low-density a-InGaZnO4 (ρ = 5.24 g/cm³), O atom (bonded to 2 Ga and 1 Zn at 1.84 to 1.93 Å), quenched sample no. 1, free of defects / r²SCAN with semicore states (remark: such values missed their lab check; a learned potential made the glass) / nuclear quadrupole coupling constant C_Q of ¹⁷O 4.65 MHz